LC-ωPBE-D3(BJ)/SMD//B3LYP-D4 gives the reaction of H3PO4 with Ga(OH)2(H2O)–SbH2 (model compound for GaSb) that cleaves the Ga–Sb linkage in aqueous solution (3 further explicit waters, etchant at 1 mol/L, a path on which the metal first binds the new group) (remark: this method missed its lab check; the change with temperature is unreliable; the metal has fewer neighbors than in many solids, so may react far more easily than its film; the metal may hold too few waters; ωB97M-V's barriers on metals are below measured ones) a log10 of the Eyring rate constant per bond (s⁻¹) at 80 °C and 1 M etchant of 1.6 and a log10 of the Eyring rate constant per bond (s⁻¹) at 160 °C and 1 M etchant of 3.6.
LC-ωPBE-D3(BJ)/SMD//B3LYP-D4 predicts that Si-C bond breaking in the Si(OH)3-CH2SiH3 model cluster for SiC or SiCO (etch species: HF2⁻, solvent: water) (6 further explicit waters, etchant at 1 mol/L, associative path) (remark: this method missed its lab check; the change with temperature is unreliable) has a log10 of the Eyring rate constant per bond (s⁻¹) at 80 °C and 1 M etchant of -12.7.
ωB97M-V/C-PCM//B3LYP-D4 gives the cleavage of the Ge–Si bond by aqueous OH⁻ in the Ge(GeH3)2(OH)-SiH3 cluster model of SiGe (3 further explicit waters, etchant at 1 mol/L, associative path) (remark: this method missed its lab check; the change with temperature is unreliable; ωB97M-V's barriers for Ge and SiGe are far above those from measured etch rates) a log10 of the Eyring rate constant per bond (s⁻¹) at 80 °C and 1 M etchant of -1.2.
r²SCAN-D4/SMD//B3LYP-D4 gives the cleavage of the Si–N bond by aqueous OH⁻ in the Si(CH3)3-NHSiH3 cluster model of SiCN (3 further explicit waters, etchant at 1 mol/L, associative path) (remark: this method missed its lab check; the change with temperature is unreliable; ωB97M-V's Si-N barriers are far below those from measured etch rates) a log10 of the Eyring rate constant per bond (s⁻¹) at 80 °C and 1 M etchant of -1.6.
LC-ωPBE-D3(BJ)/SMD//B3LYP-D4 gives the aqueous cleavage of the Si-Ge bond of SiH2(GeH3)-GeH3 (a cluster model of SiGe) by OH⁻ (3 further explicit waters, etchant at 1 mol/L, associative path) (remark: this method missed its lab check; the change with temperature is unreliable; ωB97M-V's barriers for Ge and SiGe are far above those from measured etch rates) a log10 of the Eyring rate constant per bond (s⁻¹) at 80 °C and 1 M etchant of 2.6.
ωB97M-V/C-PCM//B3LYP-D4 gives the aqueous cleavage of the In-O bond of In(OH)2(H2O)-OIn(OH)2(H2O) (a cluster model of In2O3) by H2SO4 (3 further explicit waters, etchant at 1 mol/L, its parts already together, a path on which the metal first binds the new group) (remark: this method missed its lab check; the change with temperature is unreliable; the metal has fewer neighbors than in many solids, so may react far more easily than its film; the metal may hold too few waters; ωB97M-V's barriers on metals are below measured ones; forms with a further bridge, which can be much lower, were left out) a log10 of the pseudo-first-order Eyring rate constant per bond in s⁻¹ at 80 °C and 1 mol/L preassociated etchant of 1.6 and a log10 of the pseudo-first-order Eyring rate constant per bond in s⁻¹ at 160 °C and 1 mol/L preassociated etchant of 3.6.
ωB97M-V/C-PCM//B3LYP-D4 gives the aqueous cleavage of the Ga-N bond of [Ga(OH)3-NH2]⁻ (a cluster model of GaN in an alkali) by H2O2 (keeping its O-O bond) (3 further explicit waters, etchant at 1 mol/L, a path on which the metal first binds the new group) (remark: this method missed its lab check; the change with temperature is unreliable; the metal has fewer neighbors than in many solids, so may react far more easily than its film; the metal may hold too few waters; ωB97M-V's barriers on metals are below measured ones) a log10 of the Eyring rate constant per bond (s⁻¹) at 80 °C and 1 M etchant of 7.6.
LC-ωPBE-D3(BJ)/SMD//B3LYP-D4 predicts that the aqueous cleavage of the B-O bond of B(OH)2-OPO(OH)2 (a cluster model of borophosphosilicate glass) by acid hydrolysis with H3O⁺ (3 further explicit waters, etchant at 1 mol/L, associative path) (remark: this method missed its lab check; the change with temperature is unreliable; probably too high, as the hydronium must stay beside the bond) has a log10 of the Eyring rate constant per bond (s⁻¹) at 80 °C and 1 M etchant of 4.3 and a log10 of the Eyring rate constant per bond (s⁻¹) at 160 °C and 1 M etchant of 3.8.
ωB97M-V/C-PCM//B3LYP-D4 gives the aqueous oxidation of the Ge-Ge bond of GeH3-GeH3 (a cluster model of germanium) by HO2⁻ (3 further explicit waters, etchant at 1 mol/L, one-step oxidation) (remark: this method missed its lab check; the change with temperature is unreliable; probably too high, as this functional overestimates saddles with a long O-O bond; ωB97M-V's barriers for Ge and SiGe are far above those from measured etch rates) a log10 of the Eyring rate constant per bond (s⁻¹) at 80 °C and 1 M etchant of -5.3.
LC-ωPBE-D3(BJ)/SMD//B3LYP-D4 predicts that Si-O hydrolysis aided by H2NCH2CH2NH2 (aqueous, SiO2 modeled as the cluster Si(OH)2F-OSiH3) (3 further explicit waters, etchant at 1 mol/L, associative path) (remark: this method missed its lab check; the change with temperature is unreliable) has a log10 of the Eyring rate constant per bond (s⁻¹) at 80 °C and 1 M etchant of 6.1.
r²SCAN-D4/SMD//B3LYP-D4 predicts that the aqueous oxidation of the In-As bond of InCl2(H2O)-AsH2 (a cluster model of InAs) by Br2 (3 further explicit waters, etchant at 1 mol/L, one-step oxidation) (remark: this method missed its lab check; the change with temperature is unreliable; rough, as its top isn't a saddle; the metal has fewer neighbors than in many solids, so may react far more easily than its film; the metal may hold too few waters; ωB97M-V's barriers on metals are below measured ones) has a log10 of the Eyring rate constant per bond (s⁻¹) at 80 °C and 1 M etchant of 9.4.
LC-ωPBE-D3(BJ)/SMD//B3LYP-D4 predicts that the Si(OH)3-GeH3 + HO2⁻ reaction in aqueous solution (Si–Ge bond oxidation, SiGe cluster model) (3 further explicit waters, etchant at 1 mol/L, multistep oxidation) (remark: this method missed its lab check; the change with temperature is unreliable; ωB97M-V's barriers for Ge and SiGe are far above those from measured etch rates) has a log10 of the Eyring rate constant per bond (s⁻¹) at 80 °C and 1 M etchant of 3.2.
DLPNO-CCSD(T)/CBS//B3LYP-D4 plus ωB97M-V/SMD solvation gives the aqueous oxidation of the Si-Si bond of SiH3-SiH3 (a cluster model of silicon) by H2O2 with F⁻ (3 further explicit waters, etchant at 1 mol/L, its parts already together, multistep oxidation) (remark: this method missed its lab check; the change with temperature is unreliable) a log10 of the pseudo-first-order Eyring rate constant per bond in s⁻¹ at 80 °C and 1 mol/L preassociated etchant of -3.0.
DLPNO-CCSD(T)/CBS//B3LYP-D4 plus ωB97M-V/SMD solvation gives the reaction of the F⁻ anion with SiF3–OSi(OH)3 (model compound for SiO2) that cleaves the Si–O linkage in water (3 further explicit waters, etchant at 1 mol/L, associative path) (remark: this method missed its lab check; the change with temperature is unreliable) a log10 of the Eyring rate constant per bond (s⁻¹) at 80 °C and 1 M etchant of 4.1.
LC-ωPBE-D3(BJ)/SMD//B3LYP-D4 predicts that the aqueous cleavage of the Si-N bond of Si(NH2)2F-NH2 (a cluster model of silicon nitride) by water (helped by H3PO4) (3 further explicit waters, etchant at 1 mol/L, associative path) (remark: this method missed its lab check; the change with temperature is unreliable; ωB97M-V's Si-N barriers are far below those from measured etch rates) has a log10 of the Eyring rate constant per bond (s⁻¹) at 80 °C and 1 M etchant of -2.6 and a log10 of the Eyring rate constant per bond (s⁻¹) at 160 °C and 1 M etchant of 0.2.
PBE0-D3(BJ)/SMD//B3LYP-D4 predicts that the aqueous cleavage of the Si-Cl bond of Si(OSiH3)2(OH)-Cl (a cluster model of SiO2 with leftover Cl) by water (helped by HF) (3 further explicit waters, etchant at 1 mol/L, associative path) (remark: this method missed its lab check; the change with temperature is unreliable) has a log10 of the Eyring rate constant per bond (s⁻¹) at 80 °C and 1 M etchant of 3.5.
ωB97M-V/C-PCM//B3LYP-D4 predicts that the aqueous cleavage of the Si-O bond of Si(NH2)3-OSiH3 (a cluster model of silicon oxynitride) by HF (3 further explicit waters, etchant at 1 mol/L, associative path) (remark: this method missed its lab check; the change with temperature is unreliable; probably overstates the barrier, as another protonated group would leave first) has a log10 of the Eyring rate constant per bond (s⁻¹) at 80 °C and 1 M etchant of 1.5.
LC-ωPBE-D3(BJ)/SMD//B3LYP-D4 predicts that the Si–O bond-breaking reaction of the SiO2 model cluster Si(OH)F2-OSiH3 with AcOH in water (3 further explicit waters, etchant at 1 mol/L, associative path) (remark: this method missed its lab check; the change with temperature is unreliable) has a log10 of the Eyring rate constant per bond (s⁻¹) at 80 °C and 1 M etchant of -0.2.
PBE0-D3(BJ)/SMD//B3LYP-D4 predicts that the NH3-promoted aqueous-phase hydrolysis of the Si-O linkage in the Si(OH)3-OSi(OH)3 cluster representing SiO2 (3 further explicit waters, etchant at 1 mol/L, associative path) (remark: this method missed its lab check; the change with temperature is unreliable) has a log10 of the Eyring rate constant per bond (s⁻¹) at 80 °C and 1 M etchant of 3.5.
LC-ωPBE-D3(BJ)/SMD//B3LYP-D4 gives aqueous Si-N bond scission in Si(OH)3-NHSiF3 (a cluster representing silicon nitride) by HF in the presence of H3O⁺ (3 further explicit waters, etchant at 1 mol/L, its parts already together, associative path) (remark: this method missed its lab check; the change with temperature is unreliable; ωB97M-V's Si-N barriers are far below those from measured etch rates) a log10 of the pseudo-first-order Eyring rate constant per bond in s⁻¹ at 80 °C and 1 mol/L preassociated etchant of 2.6.
r²SCAN-D4/SMD//B3LYP-D4 gives the aqueous cleavage of the Al-O bond of Al(OH)2(H2O)-OSi(OH)3 (a cluster model of a silicate of Al) by HF2⁻ with NH4⁺ (3 further explicit waters, etchant at 1 mol/L, its parts already together, a path on which the metal first binds the new group) (remark: this method missed its lab check; the change with temperature is unreliable; the metal has fewer neighbors than in many solids, so may react far more easily than its film; the metal may hold too few waters; ωB97M-V's barriers on metals are below measured ones; forms with a further bridge, which can be much lower, were left out) a log10 of the pseudo-first-order Eyring rate constant per bond in s⁻¹ at 80 °C and 1 mol/L preassociated etchant of 5.8.
r²SCAN-D4/SMD//B3LYP-D4 gives the aqueous oxidation of the Si-Si bond of Si(OH)3-SiH3 (a cluster model of silicon) by H2O2 with H3O⁺ (3 further explicit waters, etchant at 1 mol/L, its parts already together, multistep oxidation) (remark: this method missed its lab check; the change with temperature is unreliable) a log10 of the pseudo-first-order Eyring rate constant per bond in s⁻¹ at 80 °C and 1 mol/L preassociated etchant of 2.5.
LC-ωPBE-D3(BJ)/SMD//B3LYP-D4 predicts that aqueous-phase Si–O bond rupture by HF2⁻ in a strained SiO2 model (SiF2-O unit of the SiF2O(SiH2O) ring) (3 further explicit waters, etchant at 1 mol/L, associative path) (remark: this method missed its lab check; the change with temperature is unreliable) has a log10 of the Eyring rate constant per bond (s⁻¹) at 80 °C and 1 M etchant of 6.7.
LC-ωPBE-D3(BJ)/SMD//B3LYP-D4 predicts that the aqueous cleavage of the Si-O bond of Si(OSiH3)3-OH (a cluster model of SiO2) by F⁻ (3 further explicit waters, etchant at 1 mol/L, associative path) (remark: this method missed its lab check; the change with temperature is unreliable) has a log10 of the Eyring rate constant per bond (s⁻¹) at 80 °C and 1 M etchant of -3.4.
ωB97M-V/C-PCM//B3LYP-D4 gives the aqueous cleavage of the Si-O bond of Si(OSi(OH)3)(OH)2-OSi(OH)3 (a cluster model of SiO2) by water (3 further explicit waters, in pure water, associative path) (remark: this method missed its lab check; the change with temperature is unreliable) a common logarithm of the transition-state theory (TST) rate per bond per second in pure water at 80 °C of -1.1 and a common logarithm of the transition-state theory (TST) rate per bond per second in pure water at 160 °C of -0.5.
DLPNO-CCSD(T)/CBS//B3LYP-D4 plus ωB97M-V/SMD solvation gives the aqueous cleavage of the Si-H bond of Si(SiH3)(CH3)(OH)-H (a cluster model of silicon with carbon) by HF (3 further explicit waters, etchant at 1 mol/L, associative path) (remark: this method missed its lab check; the change with temperature is unreliable) a log10 of the Eyring rate constant per bond (s⁻¹) at 80 °C and 1 M etchant of -1.1.
r²SCAN-D4/SMD//B3LYP-D4 gives the aqueous cleavage of the Si-O bond of SiF3-OSiF3 (a cluster model of SiO2) by OH⁻ (3 further explicit waters, etchant at 1 mol/L, associative path) (remark: this method missed its lab check; the change with temperature is unreliable) a log10 of the Eyring rate constant per bond (s⁻¹) at 80 °C and 1 M etchant of 5.7.
DLPNO-CCSD(T)/CBS//B3LYP-D4 plus ωB97M-V/SMD solvation gives Si-Si bond cleavage in Si(SiH3)2(OH)-SiH3 (a cluster model of silicon) by OH⁻ in aqueous solution (1 further explicit water, etchant at 1 mol/L, associative path) (remark: this method missed its lab check; the change with temperature is unreliable; with so few waters the separated reactants lie too high, so the etchant seems too reactive) a log10 of the Eyring rate constant per bond (s⁻¹) at 80 °C and 1 M etchant of 3.1.
PBE0-D3(BJ)/SMD//B3LYP-D4 gives the aqueous cleavage of the In-O bond of In(OH)2(H2O)-OZn(OH)(H2O)2 (a cluster model of an oxide of In, Ga, Zn or Sn, such as IGZO or ITO) by H2O2 (keeping its O-O bond) (3 further explicit waters, etchant at 1 mol/L, a path on which the metal first binds the new group) (remark: this method missed its lab check; the change with temperature is unreliable; the metal has fewer neighbors than in many solids, so may react far more easily than its film; the metal may hold too few waters; ωB97M-V's barriers on metals are below measured ones; forms with a further bridge, which can be much lower, were left out) a log10 of the Eyring rate constant per bond (s⁻¹) at 80 °C and 1 M etchant of 6.7.
r²SCAN-D4/SMD//B3LYP-D4 gives the aqueous cleavage of the Si-Si bond of Si(SiH3)2F-SiH3 (a cluster model of silicon) by water (3 further explicit waters, in pure water, associative path) (remark: this method missed its lab check; the change with temperature is unreliable) a common logarithm of the transition-state theory (TST) rate per bond per second in pure water at 80 °C of -2.8 and a common logarithm of the transition-state theory (TST) rate per bond per second in pure water at 160 °C of -1.3.
LC-ωPBE-D3(BJ)/SMD//B3LYP-D4 gives the aqueous cleavage of the Si-O bond of Si(OH)3-OTi(OH)3 (a cluster model of a silicate of Ti) by H3PO4 (3 further explicit waters, etchant at 1 mol/L, associative path) (remark: this method missed its lab check; the change with temperature is unreliable; a lower path may exist; the metal has fewer neighbors than in many solids, so may react far more easily than its film; the metal may hold too few waters; forms with a further bridge, which can be much lower, were left out) a log10 of the Eyring rate constant per bond (s⁻¹) at 80 °C and 1 M etchant of 0.2 and a log10 of the Eyring rate constant per bond (s⁻¹) at 160 °C and 1 M etchant of 0.3.
r²SCAN-D4/SMD//B3LYP-D4 gives Si-Si bond cleavage in Si(OH)3-SiH3 (a cluster model of silicon) by HF2⁻ in aqueous solution (no further explicit waters, etchant at 1 mol/L, associative path) (remark: this method missed its lab check; the change with temperature is unreliable; B3LYP-D4 and ωB97M-V disagree, so the saddle may be misplaced; with so few waters the separated reactants lie too high, so the etchant seems too reactive) a log10 of the Eyring rate constant per bond (s⁻¹) at 80 °C and 1 M etchant of 5.3.